DFT results

[DFT-LDA] calcium-doped TiO₂ anatase with interstitial hydrogen (1 Ca in place of Ti and 2 H_int in 16 formula units), lowest in energy of the arrangements tried, cell shape and volume relaxed, space group C2, parent anatase cell axes with a ≤ b (remark: the same calculation in r2SCAN+rVV10 missed its lab check): soft-mode frequency (E ∥ a) = 259 1/cm, polar soft-mode frequency ωSM along b = 259 1/cm, soft phonon frequency for polarization along c = 321 1/cm, a-axis soft-mode contribution normalized to the a-axis ionic dielectric constant = 0.13, ratio of the soft-mode dielectric strength to the ionic permittivity along b = 0.13, soft-mode fraction of the ionic dielectric constant along c = 0.14
[DFT (PBEsol)] cubic Al (Fm3̄m, cubic), 60° dislocations with b = 1/2⟨110⟩, 1/2⟨110⟩(111) slip system, dislocation line along ⟨110⟩, dipole array with a core–core distance of 24 Å (remark: not checked against measurements): total dislocation energy per unit length, core plus elastic = 0.374 eV/Å, excess volume per unit length of dislocation line = 4.1 Å³/Å
[r2SCAN with half a core hole] glassy In₂O₃, O atom (of a hydroxyl; neighbours In at 2.14 Å (which has 5 O), In at 2.25 Å (6 O); H at 0.989 Å; 0.99 Å from the defect) at interstitial H (charge +1; as a hydroxyl; nearest metals In at 2.7 Å, In at 2.7 Å, In at 2.8 Å, In at 3.1 Å and In at 3.3 Å), broadened by 1 eV, energy scale aligned to the experimental peak of ZnO (remark: not checked against measurements; a learned potential made the glass; includes a lasting rearrangement of the glass): peak absorption cross section at the oxygen K edge (1st peak out of 3) = 0.72 Mb, O K-edge absorption cross section at the 2nd of 3 peaks = 1.07 Mb, O K-edge NEXAFS cross section at the 3rd of 3 maxima = 1.16 Mb
[ωB97M(2)//PBE0-D3(BJ)] gas-phase reaction GeH4 → GeH2 + H2 (remark: not checked against measurements): reaction enthalpy change, ΔH_rxn (298 K) = 167.1 kJ/mol